Simulation summary

Formula  Symmetry  System  Theory  Remark  Highest phonon wavenumber at q = 0 (without LO–TO splitting) [cm^-1]
Zn₄S₂SeTe  P4̄m2  -  Stillinger-Weber (force field)  without LO-TO splitting  432
MgBa₃O₄  Cmmm  -  r²SCAN+D3(BJ)  without LO-TO splitting  466
ScSnTe  P4/nmm  +1% biaxial strain in the (001) plane, other dimensions held  SevenNet-0 (machine-learned potential)  without LO-TO splitting  189
Ta₆O  C2/m  (001)-plane biaxial strain: +2.4%  r²SCAN  without LO-TO splitting  635